First-principles data

With r2SCAN+rVV10, we obtain for the band of the Hf-O stretch of OH bonded to Hf (mixed with the motion of the slab's own bonds; one mode per cell) at the reacting site before the step O-H* + Ru(EtCp)(dmpd) → O-Ru(EtCp)* + Hdmpd (dmpd = 2,4-dimethylpentadienyl) on hydroxylated monoclinic HfO2(-111), with 2.3 terminal OH and 2.3 bridging OH per nm² (1.3 nm² cell) (remark: not checked against measurements; less sure, as it couples to atoms that were held) a surface-normal component of the infrared intensity per cell of 2.5 km/mol.
With PBEsol, we obtain for the band of the Si-O stretch of OH bonded to Ga and Si (one mode per cell) at the reacting site after the step O-SiH2(NHtBu)* + H2O → O-SiH2(OH)* + tBuNH2 (earlier: SiH2(NHtBu)2 binds at O-H and loses NHtBu as tBuNH2) on amorphous InGaZnO4 with a surface OH density of 6.9 nm⁻² (supercell cross-section 1.2 nm²) (remark: not checked against measurements; one small patch, and a learned potential made the glass; the product may have lower forms) a surface-normal component of the infrared intensity per cell of 55 km/mol.
With rev-vdW-DF2, we obtain for the band of the S-H stretch of weakly hydrogen-bonded SH2 bonded to Zn (the higher in wavenumber of 2 such; one mode per cell) at the reacting site after the step S-H* + MoO2Cl2 → S-MoO2Cl* + HCl on zinc-blende ZnS(110) with 1 ML of H2S (one per surface Zn), one-third dissociated into SH and H (supercell cross-section 1.2 nm²) (remark: not checked against measurements; the product may have lower forms) a surface-normal component of the infrared intensity per cell of 3.4 km/mol.
Calculations on the band of the Ge-P stretch of PH2 bonded to Ge (one mode per cell) at the reacting site after the step PH3(g) → PH2* + H* (at two bonded surface atoms (bare Ge and bare Ge)) on Ge(110) surface with all other sites capped by H (supercell cross-section 1.4 nm²) with r2SCAN+rVV10 (remark: not checked against measurements; the product may have lower forms) yield a surface-normal component of the infrared intensity per cell of 1.0 km/mol.
Calculations on the band of the symmetric Ge-H stretch of GeH3 bonded to Ge (one mode per cell) at the reacting site after the step Ge2H6(g) → Ge2H5* + H* (at the two atoms of one dimer (bare Si and bare Si)) on otherwise hydrogen-saturated 2×1 silicon (001) surface (supercell cross-section 2.4 nm²) with PBEsol (remark: not checked against measurements; the product may have lower forms) yield a surface-normal component of the infrared intensity per cell of 7.9 km/mol.
Calculations on the band of the bend of OH bonded to Si (mixed with the Si-O stretch of OH bonded to Si; motion of the slab's own bonds; the higher in wavenumber of 2 such; 4 modes per cell) on α-cristobalite SiO2(101) with a single-silanol density of 4.9 nm⁻² (supercell cross-section 1.6 nm²) with r2SCAN+rVV10 (remark: not checked against measurements) yield a surface-normal component of the infrared intensity per cell of 3.7 km/mol.
Calculations on the band of the rock of CH3 bonded to C (mixed with the wag of CH2 bonded to C and Zn; the 2nd highest in wavenumber of 4 such; one mode per cell) at the reacting site after the step ZnEt2 → ZnEt* + Et* on pristine Ru(0001) (supercell cross-section 1.0 nm²) with PBEsol (remark: not checked against measurements; the product may have lower forms) yield a surface-normal component of the infrared intensity per cell of 45 km/mol.
With PBEsol, we obtain for the band of the antisymmetric Si-N stretch of NH bonded to two Si (one mode per cell) at the reacting site before the step Ru(chd)(CO)3 → Ru(chd)(CO)2* + CO (chd = 1,3-cyclohexadiene) on β-Si3N4(0001) covered with NH2 (6.0 nm⁻²) and NH (6.0 nm⁻²) (supercell cross-section 1.5 nm²) (remark: not checked against measurements; less sure, as it couples to atoms that were held) a surface-normal component of the infrared intensity per cell of 2.9 km/mol.
Calculations on the band of the W-O stretch of O bonded to Hf and two W (one mode per cell) at the reacting site after the step HfCl4 → HfCl3* + Cl* on W(110), with half a layer of O in threefold hollows (2×1) (1.1 nm² cell) with rev-vdW-DF2 (remark: not checked against measurements; the product may have lower forms) yield a surface-normal component of the infrared intensity per cell of 4.9 km/mol.
Calculations on the band of the bend of IrH bonded to 9 Ir (the higher in wavenumber of 2 such; one mode per cell) at the reacting site before the step Br* + H* → HBr (earlier: HBr dissociates at a bond to H) on pristine Ir(111) (supercell cross-section 1.0 nm²) with r2SCAN+rVV10 (remark: not checked against measurements) yield a surface-normal component of the infrared intensity per cell of 0.2 km/mol.
Calculations on the band of the symmetric C-H stretch of CH3 bonded to C (the lower in wavenumber of 2 such; one mode per cell) at the reacting site after the step ZnEt2 → ZnEt* + Et* on pristine Rh(111) (supercell cross-section 1.0 nm²) with r2SCAN+rVV10 (remark: not checked against measurements; the product may have lower forms) yield a surface-normal component of the infrared intensity per cell of 1.4 km/mol.
With r2SCAN+rVV10, we obtain for the band of the skeletal bend at CH bonded to two C and Co (mixed with the Co-C stretch of CH bonded to two C and Co; the lower in wavenumber of 2 such; one mode per cell) at the reacting site after the step aniline → NHPh* + H* (aniline dissociates at a bond to H) on bare Co(0001) (0.8 nm² cell) (remark: not checked against measurements; the product may have lower forms) a surface-normal component of the infrared intensity per cell of 0.1 km/mol.
With r2SCAN+rVV10, we obtain for the band of the C-H stretch of CH3 bonded to N (the highest in wavenumber of 3 such; 3 modes per cell) at the reacting site after the step O-H* + Hf(NMe2)4 → O-Hf(NMe2)3* + HNMe2 on hydroxylated MgO(111), bridging OH density 13.1/nm² (supercell cross-section 0.9 nm²) (remark: not checked against measurements; the product may have lower forms) a surface-normal component of the infrared intensity per cell of 9.9 km/mol.
Calculations on the band of the antisymmetric deformation of CH3 bonded to Si (6 modes per cell) at the reacting site after the step SiMe3(NMe2) → SiMe3* + NMe2* on bare Al(111) (1.1 nm² cell) with rev-vdW-DF2 (remark: not checked against measurements; the product may have lower forms) yield a surface-normal component of the infrared intensity per cell of 2.3 km/mol.
Calculations on the band of the symmetric Mo-O stretch of O bonded to Ga and Mo (mixed with the Ga-O stretch of O bonded to Ga and Mo; one mode per cell) at the reacting site after the step MoO2Cl2 → MoO2Cl* + Cl* on clean (010) surface of the β polymorph of Ga2O3 (supercell cross-section 1.4 nm²) with PBEsol (remark: not checked against measurements; other bonds also changed, which the equation doesn't show; the product may have lower forms; rough, from few k-points) yield an in-plane IR intensity per cell (x + y) of 7.5 km/mol.
Calculations on the band of the umbrella of CH3 bonded to C (mixed with the antisymmetric deformation of CH3 bonded to C; the higher in wavenumber of 2 such; one mode per cell) at the reacting site before the step Et* → CH2=CH2* + H* (earlier: Et is adsorbed alone) on bare Mo(110) (1.1 nm² cell) with rev-vdW-DF2 (remark: not checked against measurements) yield a surface-normal component of the infrared intensity per cell of 3.1 km/mol.